Computed values

Calculations on aqueous [MoOF6]²⁻ (pentagonal bipyramidal, singlet) with ωB97M-V/SMD//B3LYP-D4 with no outer waters yield an intrinsic atomic orbital charge on Mo of 2.17 e, a mean intrinsic atomic orbital charge per F ligand of -0.61 e and an intrinsic atomic orbital charge on the oxo ligand of -0.53 e.

With ωB97M-V/SMD//B3LYP-D4 with no outer waters, we obtain for [MoOF(OH)₄]2− in water (spin-1/2, in a distorted octahedral environment) an intrinsic atomic orbital charge on Mo of 1.81 e, an intrinsic atomic orbital charge on the F ligand of -0.74 e, an intrinsic atomic orbital charge on the oxo ligand of -0.68 e, a mean intrinsic atomic orbital charge per hydroxide ligand of -0.60 e, an intrinsic atomic orbital charge on the most positive H of 0.374 e and a spin population on Mo of 0.94.

With ωB97M-V/SMD//B3LYP-D4 with no outer waters, we obtain for [MoO₂F₂(OH)₂]3− in water (spin-1/2, in a distorted octahedral environment) an intrinsic atomic orbital charge on Mo of 1.75 e, a mean intrinsic atomic orbital charge per F ligand of -0.76 e, a mean intrinsic atomic orbital charge per hydroxide ligand of -0.68 e, a mean intrinsic atomic orbital charge per oxo ligand of -0.93 e, an intrinsic atomic orbital charge on the most positive H of 0.361 e and a spin population on Mo of 0.84.

With ωB97M-V/SMD//B3LYP-D4 with no outer waters, we obtain for the aqueous [MoCl₂(OH)(H₂O)₃] complex (S = 3/2 state in an octahedral environment) an intrinsic atomic orbital charge on Mo of 1.30 e, a mean intrinsic atomic orbital charge per Cl ligand of -0.63 e, a mean intrinsic atomic orbital charge per water ligand of 0.18 e, an intrinsic atomic orbital charge on the hydroxide ligand of -0.58 e, an intrinsic atomic orbital charge on the most positive H of 0.442 e and a spin population on Mo of 2.80.

Calculations on the aqueous [MoO₂F₃(H₂O)]⁻ ion (singlet with a distorted octahedral ligand arrangement) with ωB97M-V/SMD//B3LYP-D4 with no outer waters yield an intrinsic atomic orbital charge on Mo of 2.00 e, a mean intrinsic atomic orbital charge per F ligand of -0.61 e, a mean intrinsic atomic orbital charge per oxo ligand of -0.63 e, an intrinsic atomic orbital charge on the water ligand of 0.10 e and an intrinsic atomic orbital charge on the most positive H of 0.428 e.

With ωB97M-V/SMD//B3LYP-D4 with no outer waters, we obtain for aqueous [MoO3(C2H4NO2)(C2H5NO2)]⁻ (distorted octahedral, singlet, ligand bound by 1 amine N and 2 carboxyl O, protonated at amine N; ligand, in any protonation state: glycinate) an intrinsic atomic orbital charge on Mo of 1.79 e, an intrinsic atomic orbital charge on the C2H4NO2 ligand of -0.53 e, an intrinsic atomic orbital charge on the C2H5NO2 ligand of 0.04 e, a mean intrinsic atomic orbital charge per oxo ligand of -0.77 e and an intrinsic atomic orbital charge on the most positive H of 0.379 e.

With ωB97M-V/SMD//B3LYP-D4 with no outer waters, we obtain for the aqueous [MoO₃(C₆H₄NO₂)(H₂O)]⁻ ion (distorted octahedral, singlet, ligand bound by 1 carboxyl O and 1 ring N; ligand, in any protonation state: picolinate) an intrinsic atomic orbital charge on Mo of 1.78 e, an intrinsic atomic orbital charge on the picolinate ligand of -0.55 e, a mean intrinsic atomic orbital charge per oxo ligand of -0.78 e, an intrinsic atomic orbital charge on the water ligand of 0.10 e and an intrinsic atomic orbital charge on the most positive H of 0.427 e.

Calculations on the aqueous [MoCl(OH)₃(H₂O)₂]⁻ ion (S = 3/2 state in an octahedral environment) with ωB97M-V/SMD//B3LYP-D4 with no outer waters (remark: a structure keeps a stray imaginary mode) yield an intrinsic atomic orbital charge on Mo of 1.34 e, an intrinsic atomic orbital charge on the Cl ligand of -0.71 e, a mean intrinsic atomic orbital charge per hydroxide ligand of -0.64 e, a mean intrinsic atomic orbital charge per water ligand of 0.14 e, an intrinsic atomic orbital charge on the most positive H of 0.433 e and a spin population on Mo of 2.79.

Calculations on the aqueous [MoO₂Cl₂(OH)(H₂O)]⁻ ion (singlet with a distorted octahedral ligand arrangement) with ωB97M-V/SMD//B3LYP-D4 with no outer waters yield an intrinsic atomic orbital charge on Mo of 1.72 e, a mean intrinsic atomic orbital charge per Cl ligand of -0.61 e, an intrinsic atomic orbital charge on the hydroxide ligand of -0.42 e, a mean intrinsic atomic orbital charge per oxo ligand of -0.58 e, an intrinsic atomic orbital charge on the water ligand of 0.09 e and an intrinsic atomic orbital charge on the most positive H of 0.426 e.

Calculations on the aqueous [MoO₃Cl]⁻ ion (four-coordinate tetrahedral, total spin 0) with ωB97M-V/SMD//B3LYP-D4 with no outer waters yield an intrinsic atomic orbital charge on Mo of 1.74 e, an intrinsic atomic orbital charge on the Cl ligand of -0.48 e and a mean intrinsic atomic orbital charge per oxo ligand of -0.75 e.

With ωB97M-V/SMD//B3LYP-D4 with no outer waters, we obtain for the aqueous [MoO(O₂)₂(H₂O)₂] complex (distorted pentagonal bipyramidal, singlet, ligand bound by 4 O; ligand, in any protonation state: peroxide) an intrinsic atomic orbital charge on Mo of 1.83 e, a mean intrinsic atomic orbital charge per O2 ligand of -0.83 e, a mean intrinsic atomic orbital charge per water ligand of 0.17 e, an intrinsic atomic orbital charge on the oxo ligand of -0.51 e and an intrinsic atomic orbital charge on the most positive H of 0.458 e.

Calculations on the aqueous [MoOF₂(OH)(H₂O)₂] complex (spin-1/2, in a distorted octahedral environment) with ωB97M-V/SMD//B3LYP-D4 with no outer waters (remark: a structure keeps a stray imaginary mode) yield an intrinsic atomic orbital charge on Mo of 1.88 e, a mean intrinsic atomic orbital charge per F ligand of -0.60 e, a mean intrinsic atomic orbital charge per water ligand of 0.16 e, an intrinsic atomic orbital charge on the hydroxide ligand of -0.46 e, an intrinsic atomic orbital charge on the oxo ligand of -0.54 e and an intrinsic atomic orbital charge on the most positive H of 0.451 e.

Calculations on [MoO₃(C₆H₄NO₂)(OH)]2− in water (distorted octahedral, singlet, ligand bound by 1 carboxyl O and 1 ring N; ligand, in any protonation state: picolinate) with ωB97M-V/SMD//B3LYP-D4 with no outer waters yield an intrinsic atomic orbital charge on Mo of 1.79 e, an intrinsic atomic orbital charge on the picolinate ligand of -0.66 e, a mean intrinsic atomic orbital charge per oxo ligand of -0.83 e, an intrinsic atomic orbital charge on the hydroxide ligand of -0.63 e and an intrinsic atomic orbital charge on the most positive H of 0.369 e.

Calculations on [MoO₂(O₂)₂]2− in water (roughly pentagonal pyramidal, singlet, ligand bound by 4 O; ligand, in any protonation state: peroxide) with ωB97M-V/SMD//B3LYP-D4 with no outer waters yield an intrinsic atomic orbital charge on Mo of 1.81 e, a mean intrinsic atomic orbital charge per O2 ligand of -1.09 e and a mean intrinsic atomic orbital charge per oxo ligand of -0.81 e.

With ωB97M-V/SMD//B3LYP-D4 with no outer waters, we obtain for aqueous [MoO2(C4H5O6)(OH)(H2O)] (distorted octahedral, singlet, ligand bound by 1 alcohol OH and 1 carboxyl O, protonated at alcohol O, carboxyl O and coordinated alcohol O; ligand, in any protonation state: L-tartrate) an intrinsic atomic orbital charge on Mo of 1.88 e, an intrinsic atomic orbital charge on the L-tartrate ligand of -0.42 e, an intrinsic atomic orbital charge on the hydroxide ligand of -0.37 e, an intrinsic atomic orbital charge on the water ligand of 0.07 e, a mean intrinsic atomic orbital charge per oxo ligand of -0.58 e and an intrinsic atomic orbital charge on the most positive H of 0.443 e.

Calculations on the aqueous [MoO₃F(H₂O)]⁻ ion (distorted trigonal bipyramidal, singlet) with ωB97M-V/SMD//B3LYP-D4 with no outer waters yield an intrinsic atomic orbital charge on Mo of 1.89 e, an intrinsic atomic orbital charge on the F ligand of -0.60 e, a mean intrinsic atomic orbital charge per oxo ligand of -0.79 e, an intrinsic atomic orbital charge on the water ligand of 0.07 e and an intrinsic atomic orbital charge on the most positive H of 0.420 e.